First-principles data

one Mg atom on a free-standing 1H-MoTe2 sheet with an O impurity on one Te site of the upper surface (at the saddle point for penetration through the sheet) was studied in r2SCAN+rVV10, where its sheet deformation energy equals 2.69 eV.